Computed values

- film of cubic TaC (100) on SiC (110) (F-43m): r2SCAN+rVV10 with HSE06 band edges (remark: this method failed a lab check: a barrier's change between two metals on one substrate) Schottky barrier to the conduction band 0.48 eV, Schottky barrier to the valence band 1.74 eV
- GaSb (110)/Al interface: r2SCAN with HSE06 band edges (remark: this method failed a lab check: a barrier's change between two contacts on one III–V crystal; this method failed a lab check: a barrier's change between two nitrides or other such compounds on Si or Ge) Schottky barrier to the conduction band 0.40 eV, Schottky barrier to the valence band 0.14 eV; vs experiment: Al on GaSb: Schottky barrier for electrons 0.6 eV (300 K, n-type; average where reported values spread)
- ZrO₂ (−111) (baddeleyite structure) with a Bi (0001) overlayer: r2SCAN+rVV10 with HSE06 band edges Schottky barrier to the conduction band 1.57 eV
- Fm-3m Pt(100) on P43212 Cu2S(101): r2SCAN+rVV10 with HSE06 band edges (remark: this method failed a lab check: a barrier's change between two metals on one substrate) Schottky barrier to the conduction band 0.70 eV, Schottky barrier to the valence band 0.62 eV
- film of hexagonal Be (0001) on monoclinic Ga₂Se₃ (010): r2SCAN+rVV10 with HSE06 band edges (remark: this method failed a lab check: a barrier's change between two metals on one substrate) Schottky barrier to the conduction band 0.65 eV, Schottky barrier to the valence band 1.40 eV
- diamond (111)/Ta₂Si interface: r2SCAN with HSE06 band edges (remark: this method failed its lab check) Schottky barrier to the conduction band 4.11 eV, Schottky barrier to the valence band 1.19 eV
- Pm-3m PrMg(100) on Pnma Ca2SiO4(100): r2SCAN+rVV10 with HSE06 band edges (remark: this method failed a lab check: a barrier's change between two metals on one substrate; 4f levels left out) Schottky barrier to the conduction band 0.92 eV, Schottky barrier to the valence band 5.01 eV
- R-3c Ni3C(01-12) on P-1 HfZrO4(101) [baddeleyite (-101)]: r2SCAN+rVV10 with HSE06 band edges (remark: this method failed a lab check: a barrier's change between two metals on one substrate) Schottky barrier to the conduction band 1.69 eV, Schottky barrier to the valence band 3.68 eV
- PdBi2 on InGaAs2(001): r2SCAN with HSE06 band edges (remark: this method failed its lab check) Schottky barrier to the conduction band 0.05 eV, Schottky barrier to the valence band 0.47 eV
- I4/mcm V5Si3(100) on P4/nmm BaZrN2(001): r2SCAN+rVV10 with HSE06 band edges (remark: this method failed a lab check: a barrier's change between two metals on one substrate) Schottky barrier to the conduction band 0.13 eV, Schottky barrier to the valence band 1.86 eV
- film of tetragonal TiAl₃ (001) on tetragonal AlInAs₂ (001) [zincblende (100)]: r2SCAN+rVV10 with HSE06 band edges (remark: this method failed a lab check: a barrier's change between two metals on one substrate) Schottky barrier to the conduction band 0.62 eV, Schottky barrier to the valence band 0.78 eV
- ML GaSe supported on VS₂: r2SCAN+rVV10 with HSE06 band edges (remark: this method failed a lab check: a barrier's change between two contacts, against spectra) Schottky barrier to the conduction band 2.029 eV, Schottky barrier to the valence band 0.959 eV
- 4H-SiC (0001)/WP₂ interface: r2SCAN with HSE06 band edges (remark: this method failed its lab check) Schottky barrier to the conduction band 1.35 eV, Schottky barrier to the valence band 1.78 eV
- film of trigonal PtSe₂ (0001) on cubic BN (110): r2SCAN+rVV10 with HSE06 band edges (remark: this method failed a lab check: a barrier's change between two metals on one substrate) Schottky barrier to the conduction band 2.67 eV, Schottky barrier to the valence band 3.12 eV
- film of hexagonal MoP (10-10) on orthorhombic ZnSiN₂ (010): r2SCAN+rVV10 with HSE06 band edges (remark: this method failed a lab check: a barrier's change between two metals on one substrate) Schottky barrier to the conduction band 1.80 eV, Schottky barrier to the valence band 3.08 eV
- La₂O₃ (0001) (A-type sesquioxide structure) with an Ir (001) overlayer: r2SCAN+rVV10 with HSE06 band edges Schottky barrier to the conduction band 2.72 eV